ZnCo(SeO$_3$)$_2$ [C2] was studied in r²SCAN+U, where its computed band gap equals 3.74 eV.

lithium manganate(V) [Pmn2$_1$] was studied in r2SCAN, where its density equals 2.81 g/cm³, its energy above competing phases equals 2 meV/atom and its cohesive energy equals 4.49 eV/atom.

Eu2MgF6 [I4/mmm] was studied in r²SCAN+U, with Eu²⁺ and U = 5 eV, where its position of the lowest empty 4f level by r2SCAN+U equals 14.9 eV and its position of the highest filled 4f level by r2SCAN+U equals 4.0 eV.

Within r2SCAN, LaLuSe$_2$ [R-3m] is found to have a shear modulus of 40 GPa and a Young's modulus of 103 GPa.

Cs2ScInBr6 [Fm-3m] was studied in HSE06, where its computed least direct gap equals 3.20 eV.

Within r2SCAN, Tl$_2$TcCl$_6$ [Fm-3m] is found to have a volume of 26.8 Å³/atom.

Within PBEsol+DMFT at 600 K, hexagonal lithium manganese borate (double counting: following, kelvin: 600) is found to have a magnetic ions' share of the states at the poorer edge of the gap by DMFT, taken as 0 if there is no gap or a wide band sets it of 0.0 % and a mean lasting moment of the Mn atoms by DMFT of 4.8 μB.

Cu$_3$Ru$_4$O$_{12}$ [Im-3] (nonmagnetic calculation) was studied in r2SCAN, where its volume equals 10.3 Å³/atom.

TlF [Fm-3m] was studied in HSEsol, where its computed band gap equals 2.79 eV.

Within r²SCAN+U, CsZnNiF6 [Imma] is found to have a density of 4.61 g/cm³.

Within r²SCAN+U, CrB$_2$O$_4$ [P2$_1$/c] is found to have a largest atomic moment of 3.07 μB, a magnetisation of 0.00 T and a lead of parallel spins over the best other order of -21 meV per magnetic atom.

Hf3(BO3)4 [I432] was studied in r2SCAN, where its density equals 6.13 g/cm³, its energy above competing phases equals 503 meV/atom and its cohesive energy equals 6.76 eV/atom.

Fe$_2$O(PO$_4$) [I4$_1$md] was studied in a study of an altermagnet's splitting in HSE06 (with r²SCAN+U's k-mesh correction) (remark: from a coarse k-mesh), where its mean altermagnetic splitting in HSE06 equals 0.296 eV.

Within r²SCAN+rVV10, Cs$_2$CuAsSe$_4$ [Fddd] is found to have a net moment of 0.00 μB/atom.

Within r2SCAN, Zn2NBr [Pna21] is found to have a density of 5.17 g/cm³, an energy above competing phases of -105 meV/atom and a cohesive energy of 2.78 eV/atom.

PbMnF$_6$ [R-3m] was studied in r²SCAN+U, where its volume equals 23.8 Å³/atom.